First-principles data

interstitial N in the subsurface of Si-terminated tetragonal WSi$_2$(112), 1.2 nitrogen atoms per nm², in the most stable of the sites lying up to 2.15 Å under the surface | rev-vdW-DF2 | height h of N above the top atoms of the bare surface -0.81 Å | closest nitrogen–silicon contact distance 1.79 Å | net Bader charge of N -1.96 e
N/Rh(111) penetration TS, most weakly bound N adatom at a coverage of 5.3 atoms/nm² (3 per cell), the rest remaining adsorbed, between its most stable surface site and its most stable subsurface site within 2.15 Å of the surface | rev-vdW-DF2 | height h of N above the top atoms of the bare surface 0.11 Å | closest nitrogen–rhodium contact distance 1.78 Å | d(N–N) to the nearest other atom of the adlayer 3.64 Å | net Bader charge of N -0.73 e